{"compound": "1T-PtSe₂", "method": "r2SCAN+rVV10", "DOS within ~0.4 eV of EF [states/eV per atom]": 0.219}
{"compound": "ZrRuNiSi₂", "space_group": "I4̄m2", "method": "DFT-PBEsol", "DOS within ~0.4 eV of EF [states/eV per atom]": 0.508}
{"compound": "TiNbB₂", "space_group": "Amm2", "system": "Zr dopant on a Ti site, 1 in every 7 substituted", "method": "r2SCAN+D3(BJ)", "DOS within ~0.4 eV of EF [states/eV per atom]": 0.375}
{"compound": "211 MAX phase Nb₂AlC", "method": "DFT (LDA)", "DOS within ~0.4 eV of EF [states/eV per atom]": 0.387}
{"compound": "Ca₃Au₃PSb₂", "space_group": "P6̄", "system": "S dopant on a Sb site (next to 6 Au and 3 Ca), x_S = 25%", "method": "DFT-PBEsol", "DOS within ~0.4 eV of EF [states/eV per atom]": 0.186}
{"compound": "Sn₂SiGe₇", "space_group": "Cm", "system": "neutral vacant Sn site (next to 3 Ge and 1 Si), cell size N_atoms = 30", "method": "rVV10", "DOS within ~0.4 eV of EF [states/eV per atom]": 0.233}
{"compound": "TiMo3Al3", "space_group": "R3", "system": "V substituting for Ti, 1 in 5", "method": "DFT (LDA)", "DOS within ~0.4 eV of EF [states/eV per atom]": 0.774}
{"compound": "HfNbS₄", "space_group": "P3̄m1", "system": "vanadium dopant on a Nb site, 1 in every 4 substituted", "method": "DFT (LDA)", "DOS within ~0.4 eV of EF [states/eV per atom]": 0.360, "DOS spin polarization near EF [%]": 11.43, "cell spin magnetic moment [μ_B]": 1.406, "maximum spin magnetic moment on a single atom [μ_B]": 1.079}
{"compound": "Ti₇WC₄", "space_group": "R3m", "system": "neutral native C interstitial, cell size N_atoms = 24", "method": "DFT-r2SCAN", "DOS within ~0.4 eV of EF [states/eV per atom]": 0.467}
{"compound": "PtPdSi", "space_group": "I4̄m2", "method": "LAK", "DOS within ~0.4 eV of EF [states/eV per atom]": 0.369}
{"compound": "BaSrTiNbO6", "space_group": "F-43m", "method": "AM05", "DOS within ~0.4 eV of EF [states/eV per atom]": 0.203, "formation energy referenced to the I4/m phases of Sr₂TiNbO₆ and Ba₂TiNbO₆ [meV atom⁻¹]": 5.123}
{"compound": "ZrTiGeSi₃", "space_group": "C2", "method": "LAK", "DOS within ~0.4 eV of EF [states/eV per atom]": 0.319}
{"compound": "ε-FeSi-type NiSi", "system": "Bi dopant on a Si site, x_Bi = 12.5%", "method": "DFT-PBEsol", "DOS within ~0.4 eV of EF [states/eV per atom]": 0.414}
{"compound": "Ag3Cd", "space_group": "P63/mmc", "system": "neutral Cd vacancy, 24-atom cell", "method": "r2SCAN+D3(BJ)", "remark": "doubtful", "DOS within ~0.4 eV of EF [states/eV per atom]": 0.296}
{"compound": "HfWN", "space_group": "P31m", "system": "C dopant on a N site (site 1 of 2), x_C = 16.7%", "method": "DFT (LDA)", "DOS within ~0.4 eV of EF [states/eV per atom]": 0.304}
{"compound": "TaW₃S₆Te₂", "space_group": "P3m1", "method": "DFT-PBEsol", "remark": "doubtful", "DOS within ~0.4 eV of EF [states/eV per atom]": 0.260}
{"compound": "Pt₄Ag₄Mg₃Pb", "space_group": "Pmm2", "method": "LAK", "DOS within ~0.4 eV of EF [states/eV per atom]": 0.336}
{"compound": "rock-salt ZrC", "space_group": "Fm3̄m", "system": "O dopant on a C site, 1 in every 16 substituted", "method": "DFT (LDA)", "DOS within ~0.4 eV of EF [states/eV per atom]": 0.190}
{"compound": "Pd", "space_group": "Fm-3m", "system": "neutral O interstitial, 27-atom cell", "method": "AM05", "remark": "doubtful: the average over energy may be far from the value at the Fermi level itself, and can even change the other way", "DOS within ~0.4 eV of EF [states/eV per atom]": 1.544}
{"compound": "HfZr₂N₃", "space_group": "Cm", "system": "neutral vacant N site (site 6 of 6), cell size N_atoms = 36", "method": "r2SCAN+D3(BJ)-ATM", "DOS within ~0.4 eV of EF [states/eV per atom]": 0.270}
{"compound": "NbW2Mo3C6", "space_group": "P3m1", "system": "B substituting for C (site 2 of 6), 5.56% B", "method": "DFT-r2SCAN", "DOS within ~0.4 eV of EF [states/eV per atom]": 0.313}
{"compound": "In₂AlNSb₂", "space_group": "P3m1", "system": "neutral vacant In site (4-fold site), cell size N_atoms = 24", "method": "DFT-PBEsol", "DOS within ~0.4 eV of EF [states/eV per atom]": 0.303}
{"compound": "VWSi₂C₄", "space_group": "P3m1", "method": "DFT-r2SCAN", "DOS within ~0.4 eV of EF [states/eV per atom]": 0.428}
{"compound": "AgZn₂", "space_group": "P6₃/mmc", "method": "PBEsol+SOC", "remark": "doubtful: the k-mesh, or the interpolation on it, may be too coarse", "DOS within ~0.4 eV of EF [states/eV per atom]": 0.206}